(SF3)(BF4) (I23) by DFT-HSE06 => calculated minimum direct band gap 7.88 eV
PbRe2O8 (P-3, No. 147) by DFT-HSE06 => calculated minimum direct band gap 4.92 eV
TiO2 (P-31m, No. 162) by DFT-HSE06 => calculated minimum direct band gap 3.56 eV, ρ 4.39 g/cm³, decomposition energy ΔEd (compound minus competing phases) 115 meV per atom; vs experiment: TiO2 (anatase, I41/amd): smallest direct gap 3.5 eV; TiO2 (rutile, P42/mnm): density 4.26 g/cm³ (specific gravity)
Re4PS8Br2 (P-1, No. 2) by DFT-HSE06 => calculated minimum direct band gap 1.92 eV
ScO2 (C2/m, No. 12) by DFT-HSE06 => calculated minimum direct band gap 5.46 eV
ordered Mg0.25Zn0.75Sb (P21, No. 4) by DFT-HSE06 => calculated minimum direct band gap 1.10 eV
TlCuCd2Sb2Se4S2 (I-42m, No. 121) by DFT-HSE06 => calculated minimum direct band gap 1.97 eV
Pr2Fe2O3S2 (I4/mmm, No. 139) by DFT-HSE06 (remark: 4f levels left out) => calculated minimum direct band gap 3.04 eV